## ScAl7N8 (Cm)
G0W0@r2SCAN results
G0W0 hole effective mass along the heaviest direction: 6.68 m_e

## Mg2SnSiN4 (I-42m)
G0W0@r2SCAN results
remark: or more
G0W0 hole effective mass along the heaviest direction: 50 m_e